Computed values

PET-OMat-S+D3(BJ) (machine-learned potential) predicts that Ca5OSe4 [No. 139] (at 8 gigapascals) has an atomic volume of 20.8 Å3/atom.
LDA predicts that ordered Ba0.5Sr0.5ZrO3 [No. 38] (uniaxial [001] strain of -0.5%) has a computed lowest direct bandgap of 3.432 eV.